Computed values

r2SCAN meta-GGA predicts that Lu3Be2Si4 [C2/m] has an absorption cross section per unit volume of a small sphere in water from 400 to 700 nm of 13 μm²/μm³ and an absorption cross section per unit volume of a small sphere in water from 700 to 1350 nm of 4.6 μm²/μm³.

r2SCAN meta-GGA predicts that LiThF5 [I4_1/a] has an in-plane (ab) hole effective mass of 6.7 m₀ and a hole mass parallel to the c-axis of 5.6 m₀.

r2SCAN meta-GGA predicts that ScMo2 [P63/mmc] has an absorptive part of the interband relative permittivity at 0.5 eV of 102, an absorptive part of the interband relative permittivity at 0.75 eV of 57, an absorptive part of the interband relative permittivity at 1 eV of 47, an absorptive part of the interband relative permittivity at 1.25 eV of 45, an absorptive part of the interband relative permittivity at 1.5 eV of 39 and an absorptive part of the interband relative permittivity at 2 eV of 24.

r2SCAN meta-GGA gives RuSn2 [I4/mcm] a theoretical band gap in the presence of spin-orbit coupling of 0.00 eV.

r2SCAN meta-GGA predicts that TiNb12Al3 [Pmmm] (remark: metallic, and in good metals electrons carry most of the heat) has a K/μ of 3.18, a longitudinal elastic wave velocity (vl) of 5.66 km/s, a shear wave velocity of 2.66 km/s, a mean acoustic wave velocity of 3.00 km/s, a Debye temperature of 344 K and a κL,min of 0.91 W m⁻¹ K⁻¹.

r2SCAN+rVV10 gives KDyS2 [R-3m] an in-plane (ab) hole effective mass of 0.61 m₀ and a hole mass parallel to the c-axis of 3.6 m₀.

r2SCAN meta-GGA predicts that LaHfSn [P4/nmm] has a theoretical band gap in the presence of spin-orbit coupling of 0.00 eV.

r2SCAN meta-GGA predicts that Ba2AgAu [P21/m] has an absorption cross section per unit volume of a small sphere in water from 400 to 700 nm of 37 μm²/μm³ and an absorption cross section per unit volume of a small sphere in water from 700 to 1350 nm of 7.9 μm²/μm³.

r2SCAN meta-GGA gives ThNiCd [Cmcm] a width of the hyperbolic frequency range of 0.00 eV and an average interband ε₂ between 800 and 2500 nm of 40.

r2SCAN+rVV10 shifted to the HSE06 gap gives SrPdCl6 [R-3m] a refractive index extrapolated to infinite wavelength of 2.48, an ε_inf of 6.16, an index of refraction at 589 nm of 3.24, an optical birefringence (λ → ∞) of 0.244, a birefringence at 589 nm of 0.466 and a photon energy hν at the 1 per micron onset of direct absorption of 2.14 eV.

r2SCAN meta-GGA predicts that Pd2AgB [R3m] has an electron occupation of the 4d subshell per palladium atom of 9.2, a normalized first moment of the occupied Pd 4d projected density of states about EF of -3.79 eV, an electron occupation of the 4d subshell per silver atom of 9.9, a normalized first moment of the occupied Ag 4d projected density of states about EF of -4.28 eV, an electron occupation of the 2p subshell per boron atom of 2.3 and a normalized first moment of the occupied B 2p projected density of states about EF of -5.06 eV.

r2SCAN meta-GGA predicts that ZrCrMn [Pm] has a mean Bader basin volume V_Bader of Zr of 16.1 Å^3, a mean Bader basin volume V_Bader of Cr of 16.6 Å^3 and a mean Bader basin volume V_Bader of Mn of 17.1 Å^3.

r2SCAN+rVV10 shifted to the HSE06 gap predicts that C16H12Br2F2S2 [P-1] has a refractive index extrapolated to infinite wavelength of 1.87, an ε_inf of 3.49, an index of refraction at 589 nm of 1.92, an optical birefringence (λ → ∞) of 0.317, a birefringence at 589 nm of 0.363 and an Abbe number Vd of 22.

r2SCAN meta-GGA predicts that IrF3 [Fd-3m] has a CBM effective mass of 4.80 m₀.

r2SCAN+rVV10 gives BaSrCu [Pm] a mean atomic volume of 43.0 Å³ per atom.

r2SCAN meta-GGA predicts that Ca2AgGa2 [P4/mbm] has an electron occupation of the 4d subshell per silver atom of 9.8, a normalized first moment of the occupied Ag 4d projected density of states about EF of -4.79 eV, an electron occupation of the 4s subshell per gallium atom of 1.5, a normalized first moment of the occupied Ga 4s projected density of states about EF of -5.96 eV, an electron occupation of the 4p subshell per gallium atom of 2.9 and a normalized first moment of the occupied Ga 4p projected density of states about EF of -1.69 eV.

r2SCAN meta-GGA gives Ni4InSb [Cmcm] an elastic constant C44 of 58.5 GPa, an elastic constant C55 of 84.5 GPa and an elastic constant C66 of 67.5 GPa.

r2SCAN + spin-orbit coupling gives Sr2MgSnO5 [Cmc2_1] a valence-band spin-splitting energy of 0.00 meV and a CB spin splitting of 0.00 meV.

r2SCAN meta-GGA gives La4NiAu [P2_1/m] a magnetic moment of 0.00 Bohr magnetons per atom.

r2SCAN+rVV10 gives Tl2NbI4Br2 [C2/m] a CBM effective mass of 1.50 m₀.

r2SCAN meta-GGA predicts that U3Pt4 [R-3] has an elastic constant C15 of 1.6 GPa.

r2SCAN+U predicts that Y4MgCr3O12 [P-1] has an effective mass of holes at an angle of 12° to [110] of 4.8 m₀, an effective mass of holes at an angle of 9° to [1−10] of 5.4 m₀ and a hole effective mass at 3 degrees from the direction perpendicular to the ab plane of 25 m₀.

r2SCAN+rVV10 gives AuBi [P63/mmc] an absorptive part of the interband relative permittivity at 3 eV of 19 and an absorptive part of the interband relative permittivity at 5 eV of 5.7.

r2SCAN meta-GGA predicts that LaNiAuGe2 [P4/nmm] has a worst-axis resistivity scaling figure of merit ρ0 × λ of 27.5 ×10⁻¹⁶ Ω m².